DFT results

Cu2AuAsS4 (P-42m), magnesium incorporated on the gold sublattice (Mg_Au), 1 in 4 by MACE-MPA-0 (machine-learned potential) -> energy of substitution -2.7 eV
In5GaBAlP8 (Pm) by optB88-vdW (remark: doubtful: it includes the strain energy of another functional's geometry) -> energy relative to the composition-weighted average of In5Ga2AlP8 and In5B2AlP8 in their Pm forms 2.138 meV atom⁻¹
CuY, thin film exposing the (110) face, about 7 Å thick, with Zn for the outermost Y by DFT (PBEsol) -> calculated E_gap 0.0 eV
Pb2CGe (R3m), nitrogen incorporated on the carbon sublattice (N_C), 1 in 7 by DFT (LDA) -> D(E) averaged from about 0.4 eV below to about 0.4 eV above E_F 0.342 states/eV per atom
SiC7 (P-43m), germanium incorporated on the carbon sublattice (Ge_C) (next to 3 C and 1 Si), 1 in 28 by DFT (PBE) -> a-axis length 3.883 Å, mean distance between the dopant and its 4 nearest neighbours 1.945 Å, volume change per atom 5.830 %
ZnCdMgO3(11-20) (P3m1), 5.0 Å film by DFT (PBE) -> electron affinity χ 4.1 eV
ordered W0.25Mo0.75Se0.25Te1.75 (Pm) by PBE+D3(BJ) -> D(E) averaged from about 0.4 eV below to about 0.4 eV above E_F 0.346 states/eV per atom
omega-Ti(11-20), 11.4 Å film by DFT (LDA) -> calculated E_gap 0.0 eV; vs lab value: bulk Ti (hexagonal): band gap = 0 eV (a metal, no gap)